Crystal & System & Functional & Remark & Thermochemical threshold E$_{th}$(0 K) [eV] \\
\hline
dipolar dissociation (DD) channel e⁻ + AsO(OH) → O⁻ + [As(OH)]⁺ + e⁻ (gas phase) & - & B2GP-PLYP-D3(BJ)//ωB97X-D3(BJ) & not checked against measurements & 12.59 \\
gas-phase ion-pair formation e⁻ + nBuNH2 → CH3CH2CH2CH2NH⁺ (rearranged) + H⁻ + e⁻ & parent molecule: butylamine & PBE0-D3(BJ)//ωB97X-D3(BJ) & not checked against measurements & 8.66 \\
the gas-phase ion-pair formation e⁻ + ReO2Cl3 → ReOCl3⁺ + O⁻ + e⁻ & - & PBE0-D3(BJ)//ωB97X-D3(BJ) & not checked against measurements & 11.84 \\
gas-phase dissociative ionization e⁻ + Si(nPr)F3 → SiF3⁺ + nPr + 2 e⁻ & - & CCSD(T)//ωB97X-D3(BJ) & not checked against measurements & 13.30 \\
gas-phase DEA pathway from PH(OH) to the fragment anion OH⁻ and its neutral counterpart PH & - & ωB97M-V//ωB97X-D3(BJ) & not checked against measurements & 2.16 \\
the gas-phase dissociative electron attachment e⁻ + BrNO → NO⁻ + Br & - & CCSD(T)//ωB97X-D3(BJ) & not checked against measurements & 1.09 \\
gas-phase dissociative electron attachment e⁻ + BCl3(NHMe2) → BCl2(NHMe2) + Cl⁻ & - & PBE0-D3(BJ)//ωB97X-D3(BJ) & not checked against measurements & 1.34 \\
gas-phase dissociative ionization e⁻ + Ru(CO)3(thf) → Ru(CO)3⁺ + THF + 2 e⁻ & thf: tetrahydrofuran & ωB97M-V//ωB97X-D3(BJ) & not checked against measurements; far from the other functionals & 8.37 \\
gas-phase ion-pair formation e⁻ + TiCp(OMe)2 → TiCp(OMe)⁺ + OCH3⁻ + e⁻ & - & PBE0-D3(BJ)//ωB97X-D3(BJ) & not checked against measurements & 8.80 \\
gas-phase DEA channel GeF$_{4}$(PH$_{3}$) + e⁻ → GeF$_{3}$(PH$_{3}$)⁻ (as loosely bound fragments) + F & - & ωB97M-V//ωB97X-D3(BJ) & not checked against measurements & 1.25 \\
RuHCl⁻ + H dissociation channel of electron attachment to an isolated RuH$_{2}$Cl molecule & - & ωB97M-V//ωB97X-D3(BJ) & not checked against measurements; a species has a lower, rearranged form & 0.21 \\
gas-phase dissociative ionization e⁻ + ZrMeF3 → ZrMeF2 + F⁺ + 2 e⁻ & - & PBE0-D3(BJ)//ωB97X-D3(BJ) & not checked against measurements & 24.14 \\
gas-phase dissociative ionization e⁻ + SeCl(NHMe) → SeCl + NHMe⁺ (rearranged) + 2 e⁻ & - & B2GP-PLYP-D3(BJ)//ωB97X-D3(BJ) & not checked against measurements & 8.44 \\
the gas-phase dissociative electron attachment e⁻ + InMeCl2 → InMeCl + Cl⁻ & - & CCSD(T)//ωB97X-D3(BJ) & not checked against measurements & 0.42 \\
dissociative attachment process e + ZrH$_{2}$Cl$_{2}$ → H⁻ + ZrHCl$_{2}$ in the gas phase & - & CCSD(T)//ωB97X-D3(BJ) & not checked against measurements & 2.28 \\
gas-phase ion-pair formation e⁻ + SnMeCl → SnCl⁺ + CH3⁻ + e⁻ & - & B2GP-PLYP-D3(BJ)//ωB97X-D3(BJ) & not checked against measurements & 9.50 \\